Calculated properties

r²SCAN run on Cd₃S₂Te (No. 156), Cd(Te)⁰, calculated in a cell of 24 atoms finished: mean outward shift of the defect site's first shell of neighbours = -0.002 Å, largest shift of a host atom = 0.170 Å
GGA-PBEsol run on Pd₂Zr (No. 139), Cᵢ⁰, Zr-rich case, periodic cell with 27 atoms finished: formation energy = 1.05 eV
r²SCAN run on Pd₂Pt₉V (No. 123), Cr(V), on 1 of 4 sublattice sites (remark: doubtful) finished: net spin moment of the cell = 4.533 μB
HSE run on HfPt7 (C2/m) finished: density of states within about 0.4 eV of the Fermi level = 0.594 states/eV per atom
WC run on W₂NbCN₂ (No. 38), O(N) (next to 2 Nb and 4 W), doped with 10% oxygen finished: density of states within about 0.4 eV of the Fermi level = 0.352 states/eV per atom
r²SCAN run on Al₂InB₂As₅ (No. 8) finished: mean electron effective mass = 0.33 electron masses
HSE run on Mg6CoNiO8 (P4/mmm), neutral O vacancy (next to 5 Mg and 1 Ni), 32-atom cell finished: calculated widest gap near the Fermi level = 1.121 eV, calculated gap between filled and empty levels = 1.121 eV, net spin moment of the cell = 8 μB, largest spin moment on one atom = 2.709 μB
r²SCAN run on Zn₃Cu₂Ni (No. 164) finished: density of states within about 0.4 eV of the Fermi level = 0.352 states/eV per atom
r2SCAN+D3(BJ) run on ErHCl (R-3m) finished: density of states within about 0.2 eV of the Fermi level = 2.074 states/eV per atom, spin polarisation near the Fermi level = -97.12 %, largest spin moment on one atom = 2.785 μB
PET-MAD-S 1.6 (machine-learned potential) run on Ba₂CP₂Br₂ (No. 12) finished: volume = 33.7 Å³ per atom
PET-OMat-S (machine-learned potential) run on ZrTiCoNiGe2 (Pm) finished: volume = 14.9 Å³ per atom
PET-OMat-S+D3(BJ) (machine-learned potential) run on W₂Nb₂O₁₁ (No. 166) finished: elastic constant C44 = 11.09 GPa, Poisson's ratio (Hill average) = 0.320
DFT-LDA run on W₃Ta₂C₅ (No. 187), Nb(Ta), doped with 25% niobium finished: density of states within about 0.4 eV of the Fermi level = 0.426 states/eV per atom
MGGAC run on W₅Nb₂C₂N₅ (No. 187), Zr(W) (site 1 of 3), doped with 6.67% zirconium finished: density of states within about 0.4 eV of the Fermi level = 0.297 states/eV per atom
HSE run on GeSiC (No. 109) finished: calculated band gap = 0.00 eV
GGA-PBEsol run on Li2UN2 (P-3m1) finished: volume = 11.3 Å³ per atom